Calculated properties

crystal, symmetry, functional, result
rhombohedral RbHf2(PO4)3, "R-3c, rhombohedral", r2SCAN, cohesive energy with spin-orbit coupling 6.17 eV/atom
tetragonal Nb4Pt5Ge5, "I-4, tetragonal", r²SCAN shifted to the HSE06 gap, calculated onset above band gap 0.32 eV; onset of direct absorption at 10 per μm 1.91 eV; direct absorption at 589 nm 19 per μm; efficiency of an ideal solar cell 0.5 μm thick by direct absorption 22.3 %
triclinic Rb2BaPu3O12, "P-1, triclinic", r²SCAN+U, quadrupole coupling size (Ba) 23.2 MHz; highest NQR line (Ba) 13.1 MHz
Sn6Te3SeS2, C2/m, r²SCAN+rVV10, shear modulus 29.0 GPa; Young's modulus 73.2 GPa; Poisson ratio 0.26; density 6.08 g/cm³; hydrostatic bulk modulus 50.5 GPa; universal anisotropy index 2.5
Ba2Zn2B6O13, P-1, HSE06, calculated least direct gap 6.05 eV; calculated band gap with spin-orbit coupling 5.97 eV
cubic TaSn, "P213, cubic", r2SCAN, volume 19.9 Å³/atom
rhombohedral Rb2NpIr3O12, "R-3m, rhombohedral", r2SCAN, net moment 0.03 μB/atom
monoclinic CsH2PO4, "P21/c, monoclinic", r2SCAN, field gradient Vzz (Cs) -1.09 ×10²¹ V/m²; field gradient's asymmetry (Cs) 0.55; quadrupole coupling size (Cs) 0.091 MHz; highest NQR line (Cs) 0.019 MHz; field gradient Vzz (P) -3.77 ×10²¹ V/m²; field gradient's asymmetry (P) 0.73
cubic Si7C, "P-43m, cubic", r2SCAN, "electrons per atom (filled shells, Si 3p) 2.7; band centre from the Fermi level (filled shells, Si 3p) -4.10 eV; electrons per atom (filled shells, C 2p) 3.5; band centre from the Fermi level (filled shells, C 2p) -4.99 eV"
Sc3Mg3Rh2, P-62m, r2SCAN, volume 19.8 Å³/atom
MgCu4Ge2, R-3m, r2SCAN, shear modulus 24.2 GPa; Young's modulus 66.6 GPa; Poisson ratio 0.38; density 6.86 g/cm³; hydrostatic bulk modulus 84.9 GPa; universal anisotropy index 4.8
cubic Sc3PtC, "Pm-3m, cubic", r2SCAN, mean Bader basin volume (Sc) 11.0 Å³; mean Bader basin volume (Pt) 37.6 Å³; mean Bader basin volume (C) 16.2 Å³
monoclinic Y3CTe2, "C2/c, monoclinic", r²SCAN+rVV10, field gradient Vzz (C) 1.69 ×10²¹ V/m²; field gradient's asymmetry (C) 0.10; field gradient Vzz (Te) 8.07 ×10²¹ V/m²; field gradient's asymmetry (Te) 0.73
tetragonal Ca2NiIr4P3, "P-4m2, tetragonal", r2SCAN, net moment 0.00 μB/atom
monoclinic VW2Mo2, "C2/m, monoclinic", r2SCAN, mean Bader charge (V) 0.73 e; mean Bader charge (W) -0.23 e; mean Bader charge (Mo) -0.13 e
orthorhombic Y2CoCuGe4, "Amm2, orthorhombic", r2SCAN, unscreened plasma energy of free electrons 3.72 eV; least unscreened plasma energy over polarisations 2.71 eV; lowest plasmon 15.98 eV; sunlight absorbed by an opaque piece 45 %; daylight through a 10 nm film 25 %; width of hyperbolic range 0.00 eV